Simulation summary

Task: estimate the r2SCAN+rVV10 result for Bi_3/β-Si3N4(0001) (bare surface) (lowest flat-lying form) (remark: the surface is metastable, as it has a lower form).
Answer: r_min(Bi-Bi) within the cluster 3.17 Å, shortest distance to a surface N atom 2.21 Å, qB(cluster) 1.52 e, net spin magnetisation of the cluster by Hirshfeld partitioning 0.8 μB and E_adh (vs. isolated cluster at its as-adsorbed geometry, positive if bound) 8.55 eV

Task: estimate the r2SCAN+rVV10 result for the Bi_n cluster (n = 2) on a 4H-SiC(0001) slab with all top Si atoms singly H-terminated (lowest flat-lying form).
Answer: r_min(Bi-Bi) within the cluster 2.67 Å, shortest distance to a surface H atom 3.24 Å, qB(cluster) 0.04 e, net spin magnetisation of the cluster by Hirshfeld partitioning 0.0 μB and E_adh (vs. isolated cluster at its as-adsorbed geometry, positive if bound) 0.25 eV